{"compound": "amorphous InGaZnO₄ (a-InGaZnO₄)", "system": "24 In atoms, sample 3, generated by quenching, no defect introduced", "method": "LAK on r²SCAN geometries", "remark": "such values missed their lab check, which had only other elements; a learned potential made the glass", "mean absolute ¹¹⁵In quadrupolar coupling constant C_Q over all sites [MHz]": 200, "magnitude of the ¹¹⁵In quadrupole coupling constant C_Q averaged over the 12 atoms with 5 O nearest neighbors [MHz]": 194, "magnitude of the ¹¹⁵In quadrupole coupling constant C_Q averaged over the 12 atoms with 6 O nearest neighbors [MHz]": 205}
{"compound": "Ti2Cd", "space_group": "I4/mmm", "system": "r2SCAN structure", "method": "r2SCAN", "average Fermi velocity [×10⁵ m/s]": 4.26}
{"compound": "Hf(OEt)4 adsorbed on TiN(111), with a full layer of O in the places of the next N", "system": "molecular adsorption, coverage 0.68 nm⁻²", "method": "r²SCAN+rVV10", "remark": "not checked against measurements; an idealized termination; counts from the monomer, though the vapour can be largely dimers; at best metastable, as a reacted form is lower in r2SCAN+rVV10; a bond of the surface opens", "binding energy to the surface (negative if bound) [eV]": -1.97}
{"compound": "phosphosilicate glass with one P to eight Si (modelled as Si32P4O74)", "system": "reaction Si-O + NH3 → Si-NH2 + H-O of one molecule with one Si-O bond, at one 1.61 Å bond picked as typical, with the attacked Si bonded to 4 O, and the leaving O to 2 Si at an angle of 156° to the bond", "method": "r²SCAN+rVV10", "remark": "the glass is a bond-switching model; rough, as the saddle's unstable mode wasn't resolved; the attacked bond doesn't fully break; a higher saddle may lie on the way", "zero-point energy correction to the transition-state energy relative to the free gas and the empty glass [eV]": 0.05}
{"compound": "non-crystalline GeO₂", "system": "reaction Ge-O + HF → Ge-F + H-O of one molecule with one Ge-O bond, in the cleavage product of an individual 1.73 Å Ge–O bond chosen for a low-lying transition state, target Ge bearing 4 O, departing O shared by 2 Ge, bridging angle 130°", "method": "r²SCAN+rVV10", "remark": "a learned potential made the glass; other bonds change too; the attacked bond doesn't fully break", "leaving-group distance d(Ge–O_lg) at the attacked Ge [Å]": 1.84, "d(Ge–F) between the attacked atom and the F from the molecule [Å]": 2.15, "F(molecule)–H(transferred) distance [Å]": 2.09, "separation between the departing oxygen and the hydrogen being transferred [Å]": 1.00}
{"compound": "a 4-atom Ir cluster on bare AlN(10-10)", "system": "lowest form found, unreacted with the surface", "method": "HSE06+D3(BJ)//r²SCAN+rVV10", "remark": "the same calculation in r2SCAN+rVV10 missed its lab check; a larger cell may hold a lower, longer shape; the flat form isn't level", "cluster binding energy per atom vs. separated adatoms on the surface (positive = bound) [eV]": 1.35, "E_bind per atom, free-atom reference (positive = stable) [eV]": 5.09, "dissociation energy into adsorbed 2-atom and 2-atom clusters [eV]": 1.81}
{"compound": "Si(100)-(2×1) with two H per dimer, one on each dimer atom", "system": "reaction Si-H* + Mo(NMe2)4 → Si-NMe2* + MoH(NMe2)3 (Mo(NMe2)4 = tetrakis(dimethylamido)molybdenum), cell footprint 1.18 nm²", "method": "HSE06-D3(BJ)//r²SCAN+rVV10", "remark": "not checked against measurements", "ΔEr for non-interacting reactants going to non-interacting products [eV]": 0.32}
{"compound": "free pair of neutral boron and tantalum atoms", "system": "lowest-energy state found, μ > 0 for Ta(δ+) polarity", "method": "scalar-relativistic r²SCAN", "electric dipole moment at an internuclear distance of 0.15 Å [D]": 0.18, "electric dipole moment at an internuclear distance of 0.2 Å [D]": 0.23, "electric dipole moment at an internuclear distance of 0.25 Å [D]": 0.76, "electric dipole moment at an internuclear distance of 0.3 Å [D]": 0.95, "electric dipole moment at an internuclear distance of 0.35 Å [D]": 1.05, "electric dipole moment at an internuclear distance of 0.4 Å [D]": 1.08}